r²SCAN+U gives Co3O4 (cobalt(II,III) oxide) [No. 227] a net magnetization of 0.0 μB per atom.
DFT (r2SCAN) predicts that La2Ir [No. 164] has a net magnetization of 0.0 μB per atom.
hybrid DFT (HSE06) predicts that Zr2N2Te [No. 139] has a net magnetization of 0.0 μB per atom.
DFT (r2SCAN) gives LuYSc2O6 [No. 148] a net magnetization of 0.0 μB per atom.
DFT (r2SCAN) gives La2O2Se (lanthanum oxyselenide) [No. 164] a net magnetization of 0.0 μB per atom.
r²SCAN+D4 predicts that GaTa52Se27 [No. 79] has a net magnetization of 0.0 μB per atom.
r²SCAN+rVV10 gives Y3SiTe2 [C2/m] a net magnetization of 0.0 μB per atom.
r²SCAN+rVV10 gives GeSb6Te [No. 6] a net magnetization of 0.0 μB per atom.
r²SCAN+rVV10 predicts that Pd3Pb3Bi4 [No. 148] has a net magnetization of 0.0 μB per atom.
DFT (r2SCAN) gives Ba2CuRuO6 [P4/mmm] a net magnetization of 0.0 μB per atom.
DFT (r2SCAN) predicts that Mo5CuZn3Al11 [C2] has a net magnetization of 0.0 μB per atom.
DFT (r2SCAN) gives beta-Y5Mg24 a net magnetization of 0.0 μB per atom.